When TaSe2 in P-6m2 is calculated with GAM, the calculated band gap E_g is 0.0 eV. As measured, TaSe2 (phase not stated) has a band gap of 0 eV (a metal, no gap).
When the (11-20) surface plane of WNb3CN3 in #156 (film thickness 7.3 Å) is calculated with BEEF-vdW, the calculated band gap E_g is 0.0 eV.
We ran DFT-LDA on the (100) surface plane of Cd4PbTe5 in #44 (film thickness 4.6 Å) and found that its calculated band gap E_g is 1.9 eV.
When a (10-11) slab of Ni7Nb6 (thickness ≈ 8 Å, Ti substituted for the outermost Nb) is calculated with BEEF-vdW, the calculated band gap E_g is 0.0 eV.
We ran HSE06 hybrid DFT on CuHf3C in #63 and found that its calculated band gap E_g is 0.0 eV.
When In3Pd2Sr2 in #12 is calculated with HSEsol, the calculated band gap E_g is 0.0 eV.
We ran HSE06 hybrid DFT on a (001) slab of AuPd2Hf2 (thickness ≈ 10 Å, indices referred to the ordered cell, Cu substituted for the outermost Au) and found that its calculated band gap E_g is 0.0 eV.
When the (110) surface of Ta3NbC in C2/m (6.3 Å film) is calculated with GGA-PBEsol, the calculated band gap E_g is 0.0 eV.
We ran HSE06 hybrid DFT on AlCuNiIr in #216 and found that its calculated band gap E_g is 0.0 eV.
We ran r2SCAN meta-GGA on RhLaNP in #129 and found that its calculated band gap E_g is 0.0 eV.
When strontium zinc tantalate in #164 is calculated with HSEsol, the calculated band gap E_g is 4.9 eV.
We ran SCAN+rVV10 on the (110) surface plane of Pt5Rh in #123 (film thickness 7.8 Å) and found that its calculated band gap E_g is 0.0 eV.
We ran HSE06 hybrid DFT on the (001) surface plane of NiFe5Hf6 in #71 (film thickness 13.2 Å) and found that its calculated band gap E_g is 0.0 eV.
We ran HSE06 hybrid DFT on the (001) surface plane of AgSr2 in #62 (film thickness 11.1 Å) and found that its calculated band gap E_g is 0.0 eV.
When the (100) surface plane of CaKAs in #129 (film thickness 10.1 Å) is calculated with HSE06 hybrid DFT, the calculated band gap E_g is 1.5 eV.
When TiNbZrGe2 in #65 is calculated with MS1, the calculated band gap E_g is 0.0 eV.
We ran WC on the (101) surface plane of Cu2PdY3 in #123 (film thickness 9.8 Å) and found that its calculated band gap E_g is 0.0 eV.
We ran rVV10 on an ultrathin sheet of WTaS3Se in #6 (1 layer thick) and found that its calculated band gap E_g is 0.0 eV.
We ran DFT-LDA on the (010) surface plane of CdAg2GeSe3Te in #8 (film thickness 8.4 Å) and found that its calculated band gap E_g is 1.0 eV.
We ran HSE06 hybrid DFT on Ba2Sb2AsP3 in #1 and found that its calculated band gap E_g is 0.0 eV.
When Pb2SnCd3Na3K3S12 in #5 is calculated with TPSSh, the calculated band gap E_g is 2.3 eV.
We ran HSE06 hybrid DFT on the (101) surface plane of Al3PtCo2 in #123 (film thickness 10.7 Å) and found that its calculated band gap E_g is 0.0 eV.
We ran OFR2 on InLa3Ge in #69 and found that its calculated band gap E_g is 0.0 eV.
When Al4Sc3Y in #229 is calculated with HSE06 hybrid DFT, the calculated band gap E_g is 0.0 eV.
We ran GGA-PBEsol on the (110) surface plane of In5Y4Sr in #123 (film thickness 8.0 Å) and found that its calculated band gap E_g is 0.0 eV.
When the (110) surface plane of GaInLa2 in #123 (film thickness 10.7 Å) is calculated with GGA-PBEsol, the calculated band gap E_g is 0.0 eV.
When TiVMoCo in P4mm is calculated with HSE06 hybrid DFT, the calculated band gap E_g is 0.0 eV.
When CdBiS2Cl in C2/m is calculated with r2SCAN meta-GGA, the calculated band gap E_g is 2.2 eV.
We ran SCAN+rVV10 on the (100) surface plane of Au2SrSiSe4 in #23 (film thickness 9.8 Å) and found that its calculated band gap E_g is 1.8 eV.
We ran vdW-DF3-opt1 on Zn6NiIrBa2 in #166 and found that its calculated band gap E_g is 0.0 eV.
We ran HSE06 hybrid DFT on CdMg3Ge2 in #224 and found that its calculated band gap E_g is 0.0 eV.
We ran B3PW91 on WMg3N4 in #12 and found that its calculated band gap E_g is 3.4 eV.